First-principles data

beta-trisilicon tetranitride, iron interstitial, μ$_{tot}$(q = +1) = 3 μB, μ$_{tot}$(q = 0) = 2 μB | DFT-r2SCAN (remark: such values missed their lab check) | E$_{rel}$ (q = +1, from the q = 0 geometry): 0.51 eV | Huang-Rhys parameter for charge state +1, from the relaxed geometry of charge state 0: 5.8 | ħω_eff, charge state q = +1, along the +1/0 configuration coordinate: 73 meV | E$_{rel}$ (q = 0, from the q = +1 geometry): 0.48 eV | Huang-Rhys parameter for charge state 0, from the relaxed geometry of charge state +1: 5.6 | ħω_eff, charge state q = 0, along the +1/0 configuration coordinate: 69 meV
diamond cubic Si (space group Fd-3m), interstitial Cd, net spin 1 μB at charge +1 and 0 μB at charge 0, in a metastable form at charge 0 | DD-r2SCAN (remark: one charge is never the lowest (negative U); such values missed their lab check) | E$_{rel}$ (q = +1, from the q = 0 geometry): 0.01 eV | Huang-Rhys parameter for charge state +1, from the relaxed geometry of charge state 0: 0.24 | ħω_eff, charge state q = +1, along the +1/0 configuration coordinate: 32 meV | E$_{rel}$ (q = 0, from the q = +1 geometry): 0.01 eV | Huang-Rhys parameter for charge state 0, from the relaxed geometry of charge state +1: 0.24 | ħω_eff, charge state q = 0, along the +1/0 configuration coordinate: 32 meV
α-gallium mononitride, gallium-site scandium adjacent to a nitrogen vacancy, total magnetization (μB): 0 for q = +3, 1 for q = +2, metastable minimum for q = +2 | DFT-r2SCAN (remark: the pair isn't bound at some charges; one charge would lose its carrier to a band; such values missed their lab check) | E$_{rel}$ (q = +3, from the q = +2 geometry): 0.70 eV | E$_{rel}$ (q = +2, from the q = +3 geometry): 1.07 eV
monoclinic HfO2 (space group P21/c), Si on Hf's site, net spin 0 μB at charge 0 and 1 μB at charge -1, in a metastable form at charge 0 | HISS (remark: such values missed their lab check) | E$_{rel}$ (q = 0, from the q = -1 geometry): 2.26 eV